DFT results

Calculations on Cu4OSe [Cmc21] with r2SCAN+rVV10 yield a formation energy from the elements of -0.22 eV atom⁻¹.
Calculations on ReRu2Ir5 [P4/mmm] with r²SCAN yield an average volume per atom of 14.1 Å³ per atom.
Calculations on LiMn2SbN [P4/mmm] with r²SCAN yield a maximum local moment m_max of 3.47 μB, a magnetization of 0.00 T, an absolute spin polarisation at the Fermi level of 0.00 % and an energetic preference for ferromagnetism over the lowest-lying alternative ordering of -196 meV per magnetic atom.
With GGA-PBEsol, we obtain for Hf5Ti12Pd6Cu2 [I4/mmm] a net magnetization of 0.00 μB per atom.
Calculations on rock-salt beryllium oxide(331) with r²SCAN yield an IP of 7.49 eV.
Calculations on RuO(NO3)2 [Immm] with r2SCAN+rVV10 yield a calculated density of 2.92 g cm⁻³, an energy relative to competing phases of 23 meV/atom and a cohesive energy (E_coh) of 4.12 eV atom⁻¹.
Calculations on Fe4Al5 [I4/mmm] with r²SCAN yield a formation energy from the elements of -0.17 eV atom⁻¹.
Calculations on ThTc2O6 [Pnma] with r²SCAN yield a calculated density of 7.77 g cm⁻³, an energy relative to competing phases of 51 meV/atom and a cohesive energy (E_coh) of 6.40 eV atom⁻¹.
Calculations on Cs2PtHg [Cmcm] with r²SCAN yield a computed E_gap of 0.00 eV.
With r2SCAN+DMFT at 600 K with a fixed double counting, we obtain for Nb2Mn4Ga3C3 [Cmcm] (double counting: fixed, bands: r2scan, kelvin: 600) a proportion of states on the magnetic ions at the poorer edge of the DMFT band gap, defined as 0 if the gap is absent or set by a broad band of 0.00 %.
With r2SCAN+U, we obtain for LaV3O6 [P42/n] an average volume per atom of 11.2 Å³ per atom.
Calculations on Ca2Tc3O8 [C2/m] with HSE yield an average volume per atom of 12.9 Å³ per atom.